Calculated properties

* Mo diffusion along the coincidence interface between Ru (0001) and the N-terminated (111) face of TiN, near-coincidence 16:13 cell, rotated through 13.9°, TiN layer under 0.3% and 0.3% in-plane strain: DFT-r2SCAN (remark: this method missed its lab check; an idealized interface) ΔE_sub of Mo relative to the most stable Mo state there 0.00 eV, relative energy of the substitutional Mo–vacancy pair on Ru sites, referenced to the most stable Mo state there 0.81 eV